Calculated properties

Q: What does r2SCAN+rVV10 give for Pd2Se3 (R-3m) (under 2 GPa)?
A: The volume is 18.5 A^3/atom.

Q: What does r2SCAN give for naquite (FeSi) (-4.5% (110) biaxial strain)?
A: The volume is 10.0 A^3/atom.